Formula; Space group; Case; Method; Remark; Result
ZrC; Fm-3m; Rh migration by the vacancy mechanism, on C's site, paired with a vacancy of C; PBEsol on r2SCAN geometries; not checked against measurements; solute-vacancy binding energy (positive if they attract) 0.33 eV
Al(111) (clean surface); -; ordered monolayer of the alkyne C12H5F17 (R-C≡CH → RCC* + ½ H2, R = 1H,1H,2H,2H-perfluorodecyl), 2.42 molecules per nm², 1 per cell; r2SCAN+rVV10 on rev-vdW-DF2 geometries; "this kind of calculation missed its lab check; such changes were mostly too negative; a thicker slab binds a little more weakly"; change in work function on coating 0.02 eV
cubic gallium phosphide; -; H in an interstitial position (H_i), net spin 0 μB at charge +1 and 1 μB at charge 0, in a metastable form at charge 0; r2SCAN; one charge is never the lowest (negative U); "mass-weighted displacement ΔQ between the charge states (+1/0) 2.14 amu^½ Å; largest displacement of an atom between the charge states (+1/0) 0.19 Å"
gas-phase dissociation W(CO)5(PMe3) → W(CO)5 + PMe3; -; -; r2SCAN-D4//ωB97X-D3(BJ); not checked against measurements; bond dissociation energy at 0 K 2.30 eV
O vacancy with added 2 H near the interface of SiO2 on the polar faces of 4H-SiC; -; 3.1 Å into the amorphous SiO2 from interface 1, the Si face, (0001), of 4H-SiC against SiO2; HISS; "one site in one model; one charge is only metastable; the passivant doesn't stay bonded at the defect; the same calculation in HSE06 missed its lab check"; "transition level above valence band of 4H-SiC (+4/+2) -1.02 eV; transition level above valence band of 4H-SiC (+3/+2) -2.52 eV"
Ru(0001), with a quarter layer of O in hcp hollows (2×2); -; "band of the Pt-C stretch of CH bonded to two C and Pt (mixed with the skeletal bend at CH bonded to two C and Pt; one mode per cell) at the reacting site after the step Pt(MeCp)Me3 → C9H15Pt* + H* (Pt(MeCp)Me3 dissociates at a C-H bond of the ring's methyl), 1.0 nm² cell"; rev-vdW-DF2; "not checked against measurements; the product may have lower forms"; infrared intensity (per cell, field normal to the surface) 0.0 km/mol
interstitial H near the interface of amorphous HfO2 on amorphous In2O3; -; 3.4 Å into the amorphous HfO2 from interface 1, bonded to 1 O at charge +1, bonded to 2 Hf at charge -1; TASK; "one site in one model; one charge is only metastable; its depth differs with its charge; the same calculation in HSE06 missed its lab check"; transition level above valence band of amorphous In2O3 (+1/0) 5.35 eV
Si on Hf's site near the interface of monoclinic HfO2(001) on amorphous SiO2; -; 3.9 Å into the monoclinic HfO2 from interface 1, at a site bonded to 7 O; HSE06; one site in one model; "net spin moment (charge state 0) 0.00 μB; length of the Si atom's shortest bond, to O (charge state 0) 1.608 Å; intrinsic atomic orbital (IAO) charge of the Si atom (charge state 0) 1.71 e"
β-Si3N4(0001) slab terminated by 6.0 NH2 and 6.0 NH per square nanometer of surface; -; "surface N atom (bonded to 2 H and Si, and to Fe of the adsorbate; donating an H bond to N; level with the adsorbate-free surface's top heavy atom) beside the adsorbed product of the step Fe(CO)5 → Fe(CO)4* + CO, coverage 0.67 per nm²"; HSE06 ΔSCF on r2SCAN+rVV10 geometries; "its lab check passed, but had no case like this; the product may have lower forms; less sure, as electrons probably drifted into a level that the hole pulls down"; "core-level N 1s binding energy (from the vacuum level of the adsorbate-free surface, calibrated to one measured line) 402.59 eV; core-level N 1s binding-energy shift (relative to the substrate's own line) 2.15 eV"
amorphous indium-zinc oxide (1:3 In:Zn); -; "Zn atom (bonded to 4 O; 3.09 Å from the defect) at interstitial H (charge +1; as a hydroxyl; nearest metals Zn at 2.2 Å, Zn at 2.5 Å, In at 2.7 Å, In at 2.8 Å and Zn at 2.8 Å)"; r2SCAN; "such values missed their lab check; a learned potential made the glass"; "quadrupole coupling C_Q of ⁶⁷Zn -18.6 MHz; field-gradient asymmetry η 0.89"
amorphous indium-gallium oxide (1:2 In:Ga); -; O atom (bonded to 3 Ga at 1.87 to 2.07 Å), defect-free, quenched sample 4; LAK on r2SCAN geometries; "such values missed their lab check; a learned potential made the glass"; quadrupole coupling C_Q of ¹⁷O 3.34 MHz
glassy LaAlO3; -; reaction La-O + HCl → La-Cl + H-O of one molecule with one La-O bond, at one 2.7 Å bond picked as typical, with the attacked La bonded to 7 O, and the leaving O to 2 Al and 2 La at angles of 77°, 92° and 134° to the bond; r2SCAN on r2SCAN+rVV10 geometries; "the same calculation in r2SCAN+rVV10 missed its lab check on reaction energies; a learned potential made the glass; other bonds change too; the search is unsure in glasses with a metal; the molecule falls apart with no barrier; the attacked bond doesn't fully break; includes a lasting rearrangement of the glass"; reaction energy (from the free gas and the empty glass, negative if favourable) -0.01 eV